Calculations on Cs₂CuP (Cmcm, #63) with r²SCAN+rVV10 shifted to the HSE06 gap yield a refractive index along the a axis at 589 nm of 2.62, a refractive index along the b axis at 589 nm of 3.14 and a refractive index at 589 nm for light polarized along c of 3.46.
Calculations on TaVSn (Cmcm, #63) with DFT-r2SCAN yield a modulus of the vanadium nuclear quadrupole coupling e²Qq/h of 4.72 MHz, a highest NQR transition frequency for V of 0.997 MHz, a principal component of the electric field gradient at the tin site of 2.71 ×10²¹ V/m² and a Sn quadrupolar asymmetry parameter ηQ of 0.63.
Calculations on MoPt2Ge2Si (Pmc21) with DFT-r2SCAN yield a Bader volume averaged over Mo sites of 14.7 Å^3, a Bader volume averaged over Pt sites of 19.0 Å^3, a Bader volume averaged over Ge sites of 14.0 Å^3 and a Bader volume averaged over Si sites of 12.1 Å^3.
Calculations on Ce4TiO4Te4 (C2/m) with DFT-r2SCAN yield a Js of 0.15 T and a spin polarization at EF of 100 %.
Calculations on aluminium oxide (C2/c, #15) with DFT-r2SCAN yield a m*_DOS (electrons) of 0.40 mₑ, an effective density of states for electrons at room temperature of 6.4e+18 per cm³, an energy of the next conduction band above the lowest one of 1.26 eV, a mh of 9.3 mₑ, a density-of-states mass md* for holes of 6.0 mₑ and an effective density of states in the valence band at room temperature of 3.7e+20 per cm³.
Calculations on PdSiSe (Pca21) with DFT-r2SCAN yield a nearest-neighbour Si–Se distance of 2.35 Å and a nearest-neighbour Pd–Si distance of 2.39 Å.
With r²SCAN+U, we obtain for olivine magnesium manganese silicate a formation enthalpy of -2.85 eV atom⁻¹.
Calculations on Pd₄Ag₃Te (I4/mmm, #139) with DFT-r2SCAN (remark: elastically unstable) yield a stiffness coefficient c11 of 207 GPa, a stiffness coefficient c12 of 58.9 GPa, a stiffness coefficient c13 of 123 GPa, a stiffness coefficient c33 of 143 GPa, a stiffness coefficient c44 of 48.2 GPa and a stiffness coefficient c66 of -3.0 GPa.
Calculations on ZnGa₂Po₄ (P-42m, #111) with DFT-HSE06 yield a calculated direct band gap of 0.50 eV and a calculated E_gap with SO coupling of 0.00 eV.
Calculations on Ti5CrRu4 (P4/mmm) with DFT-r2SCAN yield a ħω_p of 4.09 eV, an rms band velocity at the Fermi level of 4.48 ×10⁵ m/s, a ρ·λ of 15.9 ×10⁻¹⁶ Ω m², a lowest free-carrier plasma energy of 3.29 eV, a largest principal plasma frequency of 4.44 eV and a ρλ along the most favorable axis of 13.1 ×10⁻¹⁶ Ω m².
With r²SCAN+rVV10, we obtain for La₆AuS₅ (C2/m, #12) a DOS at EF of 0.54 per eV per atom.
With DFT-r2SCAN, we obtain for SrPdF₆ (R-3m, #166) a band-gap shift per unit pressure of 0.0 meV/GPa, a calculated V(dE_g/dV) of 0.00 eV, a calculated V(∂Eg^dir/∂V) of -0.45 eV and a modulus of hydrostatic compression of 64.3 GPa.
Calculations on Sr₃Ir₂Ga₄ (C2/m, #12) with DFT-r2SCAN yield an average Sr Bader charge of 1.35 e, an average Ir Bader charge of -1.44 e and an average Ga Bader charge of -0.30 e.
With DFT-r2SCAN, we obtain for MgZr₃Co₂ (P4/mmm, #123) a nearest-neighbour Zr–Co distance of 2.77 Å and a nearest-neighbour Mg–Zr distance of 3.14 Å.
With DFT-r2SCAN, we obtain for La₂PtAl₆Ge₄ (R-3m, #166) a stiffness coefficient c11 of 157 GPa, a stiffness coefficient c12 of 47.0 GPa, a stiffness coefficient c13 of 49.9 GPa, a stiffness coefficient c33 of 151 GPa, a stiffness coefficient c44 of 46.4 GPa and a stiffness coefficient c14 of 12.6 GPa.
Calculations on CsAuNpTe₃ (Cmcm, #63) with r²SCAN+rVV10 yield a largest spin magnetic moment in an atom-centered sphere of 3.36 μB and an energy by which the best altermagnetic configuration is favored over the best non-altermagnetic one of -5.6 meV per magnetic atom.
With DFT-r2SCAN, we obtain for trigonal yttrium oxide sulfide a modulus of elasticity in shear of 70.7 GPa, a Young's modulus E of 179 GPa, a negative ratio of transverse to axial strain of 0.26, a theoretical density of 4.89 g/cm^3, a modulus of hydrostatic compression of 126 GPa and an A^U of 0.12. In experiments on it, the density is 4.89 g/cm³ (hexagonal).
Calculations on ZrTiGe (P-62m, #189) with DFT-r2SCAN yield a width of the hyperbolic frequency range of 0.00 eV and a mean imaginary dielectric constant ε₂ due to interband transitions at wavelengths of 800 to 2500 nm of 32.
Calculations on Ag₂AuSnSe₄ (I-42m, #121) with r²SCAN+rVV10 yield a DOS at EF of 0.59 per eV per atom.
With r²SCAN+rVV10, we obtain for C₁₀H₁₇N₃O₆ (P-1, #2) a me* of 10.00 mₑ.
Calculations on Ca3AgAl3 (C2/m) with DFT-r2SCAN yield an ε″ (interband, 0.5 eV) of 62, an ε″ (interband, 0.75 eV) of 40, an ε″ (interband, 1 eV) of 28, an ε″ (interband, 1.25 eV) of 26, an ε″ (interband, 1.5 eV) of 23 and an ε″ (interband, 2 eV) of 13.
With r²SCAN+U+rVV10, we obtain for CrSbF₁₀ (P2₁/c, #14) an unsigned on-site spin magnetic moment (Cr, w/ SOC) of 0.83 μB and a total spin moment M_spin with spin–orbit coupling (SOC) of 1.00 μB per formula unit.
Calculations on La2Fe2Co15 (R-3m) with DFT-r2SCAN yield a ħω_p of 3.08 eV, an rms band velocity at the Fermi level of 2.56 ×10⁵ m/s, a ρ·λ of 18.8 ×10⁻¹⁶ Ω m², a lowest free-carrier plasma energy of 3.02 eV, a largest principal plasma frequency of 3.20 eV and a ρλ along the most favorable axis of 17.3 ×10⁻¹⁶ Ω m².
Calculations on C₈H₂₀N₆S₂ (Cc, #9) with r²SCAN+rVV10 yield a me* of 4.20 mₑ.